Task: estimate the HSE06 result for the (001) surface of ZrIn2 (I41/amd) (20.3 Å film).
Answer: density of electronic states g(E) within roughly 0.2 eV on either side of the Fermi level 0.304 states/eV per atom

Task: estimate the PBEsol result for the tetragonal CoPt2(110) surface (I4_1/amd, tetragonal) (4.0 Å thick film).
Answer: density of electronic states g(E) within roughly 0.2 eV on either side of the Fermi level 1.300 states/eV per atom, electron spin polarization in an energy window around E_F -51.57 % and maximum spin magnetic moment on a single atom 2.126 μB